Computed values

Calculations on Ti<sub>4</sub>O<sub>3</sub>N (Pm-3m) with DFT (r2SCAN) yield an energy of formation of -2.4 eV per atom.
With hybrid DFT (HSE06), we obtain for PbNd3Sn3TaO14 (P3121) (remark: 4f levels left out) a calculated band gap of 3.7 eV.
With hybrid DFT (HSE06), we obtain for LaTeCl (P4/nmm) an energy of formation of -2.2 eV per atom.
Calculations on Bi5Sn2O12 (C2/m) with Meep, on r2SCAN yield a wire-grid extinction ratio at 365 nm of 4.5 dB and a wire-grid transmittance at 365 nm of 88 %.
With r2SCAN+U, we obtain for Cr<sub>2</sub>Ti<sub>2</sub>O<sub>7</sub> (P-1) a lead of parallel spins over the best other order of -14 meV per magnetic atom.
With DFT (PBEsol), we obtain for the (10-13) TiNbB<sub>4</sub> surface (P6/mmm) a surface energy of 3.2 J/m².
Calculations on BaAcH4 (P4/mmm) with DFT (r2SCAN) (remark: the magnetic order is undecided) yield a net moment of 0.0 μB per atom.
With DD-RSH-CAM with spin-orbit coupling, we obtain for ordered Zr<sub>0.5</sub>Ti<sub>0.5</sub>NbO<sub>3</sub>N (P-1) a calculated excess of the least direct gap over the band gap by DD-RSH-CAM of 0.18 eV.